Computed values

Calculations on Ca2Ni3CuSiGe [P3m1] (1/1 superlattice) with PBEsol yield a formation energy per atom of -0.46 eV per atom.